Compound  System  Theory  Remark  0 K thermochemical limit for the reaction [eV]
ionizing collision of an electron with a free OsO$_3$F$_2$ molecule producing OsO$_2$F$_2$ + O⁺ + 2e  -  PBE0-D3(BJ)//ωB97X-D3(BJ)  not checked against measurements  17.25
gas-phase dissociative ionization e⁻ + n-C3F7OCF=CF2 → CF3CFCF2OCFCF2 + F⁺ + 2 e⁻  parent molecule: perfluoro(propyl vinyl ether)  ωB97M-V//ωB97X-D3(BJ)  -  22.43